Calculated properties

Formula & Symmetry & Method & Result \\
\hline
Th2PCl2 & P-3m1 & r2SCAN+rVV10 & density of states at the Fermi level with spin-orbit coupling 0.32 per eV per atom \\
monoclinic SrMn$_{4}$Cm$_{3}$O$_{12}$ & Pm, monoclinic & r2SCAN+U & density of states at the Fermi level with spin-orbit coupling 0.10 per eV per atom \\
α-ThNi$_{2}$P$_{2}$ & - & r2SCAN meta-GGA & density of states at the Fermi level with spin-orbit coupling 0.48 per eV per atom \\
tetragonal La$_{2}$AgAu$_{3}$In$_{4}$ & P-4m2, tetragonal & r2SCAN meta-GGA & density of states at the Fermi level with spin-orbit coupling 0.53 per eV per atom \\
rhombohedral Zr$_{2}$WCo$_{3}$ & R-3m, rhombohedral & r2SCAN meta-GGA & density of states at the Fermi level with spin-orbit coupling 0.71 per eV per atom; E$_{coh}$ with spin-orbit coupling 5.57 eV atom⁻¹ \\
orthorhombic Mg$_{6}$SnBi$_{2}$ & Immm, orthorhombic & r2SCAN+rVV10 & density of states at the Fermi level with spin-orbit coupling 0.44 per eV per atom \\
cubic TlCu$_{6}$O$_{8}$Cl & Fm-3m, cubic & r2SCAN meta-GGA & density of states at the Fermi level with spin-orbit coupling 0.15 per eV per atom \\
monoclinic CaAgSn$_{3}$ & Cm, monoclinic & r2SCAN meta-GGA & density of states at the Fermi level with spin-orbit coupling 0.27 per eV per atom \\